First-principles data

compound  functional  partial atomic charge (Hirshfeld) on Hf in product 1 [e]  length of the newly formed Si–F bond in the second product [Å]  Si–F Mayer bond order in the second product (new bond)  net charge on Si in the second product from Hirshfeld population analysis [e]
gas-phase abstraction pathway from HfF4 + SiCl3 to HfF3 + SiCl3F  ωB97X-D3(BJ)  0.85  1.58  1.18  0.42